First-principles data

At the LAK on r2SCAN geometries level, GaAlAs$_{2}$ (P-4m2) at a substitutional S doping level of 1.4×10²¹/cm³ (6.25% of As positions) (ordered alloy, periodic array of neutral dopants, at the undoped r2SCAN lattice, no spin-orbit coupling) (remark: the same calculation in HSE06 missed its lab check) shows a BM shift (undoped host, RBA, same electron density n) of 0.372 eV, an electron optical mass (pristine host, rigid-band model, same carrier concentration) of 0.386 m₀ and a bare plasma frequency ω$_{p}$ of the pristine host under rigid-band n-type doping to the same carrier density of 2.21 eV.
At the LAK on r2SCAN geometries level, heavily Te-doped GaAlAs$_{2}$ (P-4m2) with 3.12% substitution on the As sublattice (6.8×10²⁰ cm⁻³) (ordered alloy, periodic array of neutral dopants, at the undoped r2SCAN lattice, no spin-orbit coupling) (remark: the same calculation in HSE06 missed its lab check; the sampled k-points may miss some valleys) shows a shift of the absorption edge to higher energy in the dopant-free host with the same number of extra electrons in jellium of 0.248 eV, an optical mass of the pristine host at the same free-electron density with compensating jellium of 0.354 m₀ and an unscreened plasma energy ħω_p of the undoped host at the same electron density in jellium of 1.63 eV.
According to LAK on r2SCAN geometries, F-substituted rutile GeO$_{2}$ (P42/mnm) ([F] = 7.5×10²⁰ cm⁻³, 1.04% of O sites) (periodic array of neutral dopants, at the undoped r2SCAN lattice, no spin-orbit coupling) (remark: the same calculation in HSE06 missed its lab check) has a BM shift (undoped host, RBA, same electron density n) of 1.024 eV, an electron optical mass (pristine host, rigid-band model, same carrier concentration) of 0.415 m₀ and a bare plasma frequency ω$_{p}$ of the pristine host under rigid-band n-type doping to the same carrier density of 1.57 eV.
At the LAK on r2SCAN geometries level, Zn$_{2}$SnO$_{4}$ (P$_{4122}$) with 3.12% of the O sites occupied by H (1.5×10²¹ cm⁻³) (periodic array of neutral dopants, site beside 3 Zn and 1 Sn, at the undoped r2SCAN lattice, site symmetry 1, no spin-orbit coupling) (remark: the same calculation in HSE06 missed its lab check) shows a BM shift (undoped host, RBA, same electron density n) of 1.357 eV, an electron optical mass (pristine host, rigid-band model, same carrier concentration) of 0.466 m₀ and a bare plasma frequency ω$_{p}$ of the pristine host under rigid-band n-type doping to the same carrier density of 2.14 eV.